Simulation summary

Task: estimate the rev-vdW-DF2 result for an ordered monolayer of the alkyne C14H26 (R-C≡CH → RCC* + ½ H2, R = dodecyl) on clean Mo(110) single-crystal surface (4.77 molecules/nm², 1 per cell) (remark: this kind of calculation missed its lab check; such changes were mostly too negative).
Answer: work-function modification Δϕ due to the coating -0.86 eV

Q: What does r²SCAN+rVV10 give for the reaction Zn-O + H2O → Zn-OH + H-O of one molecule with one Zn-O bond in a-InGaZnO₄ (at one 2.06 Å bond picked as typical, with the attacked Zn bonded to 5 O, and the leaving O to 1 Ga, 1 Zn and 2 In at angles of 95°, 104° and 125° to the bond) (remark: a learned potential made the glass; the molecule falls apart with no barrier)?
A: The computed product-state energy gap of the cell at the Gamma point is 1.19 eV.

Task: estimate the rev-vdW-DF2 result for Si-terminated NbSi₂(101̄2) with an adlayer of CHC (1.53 nm² surface supercell) (remark: not checked against measurements; the surface itself rearranges; at best metastable in rev-vdW-DF2; lies above a mixture of thinner and denser layers in rev-vdW-DF2).
Answer: mean formation energy per adsorbate at 11.7 per nm², against CH₄(g) and H₂(g) 3.42 eV

Task: estimate the rev-vdW-DF2 result for breakdown of Co(CH₂CHCH₂)(CO)₂ already adsorbed on cobalt (0001) into Co(CH₂CHCH₂)(CO)* and CO* (remark: the saddle has no imaginary mode on a rigid slab).
Answer: d(Co–O) at the transition state for the bond being cleaved 2.43 angstrom, net QTAIM charge on the adsorbate in the transition state -1.15 e and ZPE(TS) − ZPE(reactant state) -0.04 eV

Task: estimate the r2SCAN result for a Ga atom (bonded to 4 O; 3.88 Å from the defect) at interstitial H (charge +1; as a hydroxyl; nearest metals In at 2.5 Å, Zn at 2.5 Å, Zn at 2.5 Å, Ga at 2.9 Å and In at 3.2 Å) in amorphous oxide with a metal composition of In:Ga:Zn = 1:1:2 (remark: not checked against measurements; a learned potential made the glass; without the cell's charged background, about 0.2 eV higher per unit of positive charge; with the core hole its sign may differ).
Answer: initial-state ΔBE(Ga 1s) vs. the Ga mean in the defect-free film 0.08 eV and initial-state chemical shift of the Ga 1s XPS binding energy from the same atom's defect-free value 0.04 eV

Q: What does r2SCAN give for wurtzite AlN with Mg and Zr substituting for 25% and 25% of all cations, respectively, and occupying entire [0001] cation columns (variable-cell relaxation to zero stress, Al₂₄Mg₁₂Zr₁₂N₄₈ supercell) (remark: the same calculation in r2SCAN+rVV10 missed its lab check)?
A: The basal-plane high-frequency permittivity ε_∞,11, 3 ∥ c is 5.11 and the high-frequency dielectric constant parallel to the c axis is 5.39.

Task: estimate the r2SCAN result for S substituting for Sc at the coincidence interface of Al₃Sc(111) with Ti-terminated TiN(111) (0.87 nm² of interface per solute atom, surface cell ratio 1:4, relative rotation 0°, residual TiN strain -3.4% / -3.4%) (remark: this method missed its lab check; an idealized interface, with no sites tried inside the TiN; the conductor would break within itself first).
Answer: Rice-Wang strengthening energy per solute atom (positive = strengthening, negative = embrittling), solute remaining on the TiN surface -1.50 eV and W_sep(segregated) − W_sep(clean) per unit area, solute on the TiN fracture surface -0.28 J/m^2

Q: What does RPBE give for Ir cluster with 3 atoms on Pt(111) (not reacted with the substrate) (remark: the same calculation in r2SCAN+rVV10 missed its lab check)?
A: The energy of the heaped or upright form less the flat-lying form is 0.79 eV.

Task: estimate the r²SCAN+rVV10 result for a pair of identically oriented InSe monolayers stacked as AbbA BccB (stacking read from the bottom up, capitals denote anions, electrostatically doped in a symmetric double-gate geometry, carrier temperature 300 K, ions clamped) (remark: not checked against measurements; rough if the carriers fill a light pocket).
Answer: Fermi level relative to the valence band maximum at a hole density of 3×10¹³ cm⁻² 22 meV, Fermi level relative to the valence band maximum at a hole density of 1×10¹³ cm⁻² 56 meV, Fermi level relative to the valence band maximum at a hole density of 0.3×10¹³ cm⁻² 89 meV, electron chemical potential referenced to the conduction band minimum (CBM) at n_2D = 0.3×10¹³ cm⁻² 47 meV, electron chemical potential referenced to the conduction band minimum (CBM) at n_2D = 1×10¹³ cm⁻² 121 meV and electron chemical potential referenced to the conduction band minimum (CBM) at n_2D = 3×10¹³ cm⁻² 351 meV

Q: What does rev-vdW-DF2//r²SCAN+rVV10 give for the reaction Al* + F* + HNMe2(g) → Al(NMe2)* + HF(g) at a top Al atom (originally bonded to 5 F) on amorphous AlF₃ (surface unit cell of 1.39 nm²) (remark: not checked against measurements; one site of one small amorphous model)?
A: The reaction energy for uptake of the ligand is 0.92 eV.

Q: What does PBEsol give for BN (F4̄3m, #216) (under [110] uniaxial tensile stress) (remark: not checked against measurements; in r2SCAN an instability sets in before the peak)?
A: The nominal tensile strain at the stress maximum is 22.5 %.

Q: What does transition-state theory on rev-vdW-DF2//r²SCAN+rVV10 give for the reaction O-[C3H9Si]* + MoO2Cl2 → O-MoOCl2(O[C3H9Si])* at a full inhibitor layer of (dimethylamino)trimethylsilane (bound by SiMe3(NMe2) + H* → SiC3H9* + C2H7N; 3.4 per nm²), less one molecule per cell, on a-TiO₂ with a surface OH coverage of 4.1 per nm² (1.46 nm² periodic slab, gas held at 10 Pa) (remark: not checked against measurements; one patch of a glass that a learned potential made; with estimated vibrations)?
A: The log10 of the rate constant from the adsorbed state in s⁻¹ at 400 °C is 1.3.

Q: What does r²SCAN+rVV10//rev-vdW-DF2 give for the reaction Ru(Me-amd)2(CO)2* → Ru(CH3NC(CH3)NCH2)(Me-amd)(CO)2* + H* on Ru(10-11) (Me-amd: N,N'-dimethylacetamidinate) (remark: this method puts whole depositions too far uphill)?
A: The energy change of the surface reaction, each species adsorbed on its own is -0.70 eV.

Q: What does r²SCAN-D4//PBE0-D3(BJ) give for the gas-phase reaction AlEt3 + H2O → AlEt2(OH) + C2H6 (remark: not checked against measurements)?
A: The enthalpy of reaction at 298 K is -156.5 kJ mol⁻¹.

Task: estimate the B2GP-PLYP-D3(BJ)//ωB97X-D3(BJ) result for the gas-phase dissociation LaEtCl2 → LaEtCl + Cl (remark: not checked against measurements).
Answer: bond dissociation energy D_0 5.37 eV

Task: estimate the r²SCAN on r²SCAN+rVV10 geometries result for a surface Hf atom (bonded to 6 O and F; 3.5 Å below the surface's top heavy atom; one of 2 alike) of F/a-HfO₂ at 6.7 F atoms nm⁻² (remark: one small patch, and a learned potential made the glass; the surface is metastable, as it has a lower form).
Answer: ground-state partial charge on Hf from Bader analysis 2.66 e, Bader charge on Hf in the core-hole state, including the charge of the hole 2.80 e and difference between the highest and lowest initial-state Hf 4f7/2 shifts of like atoms 0.32 eV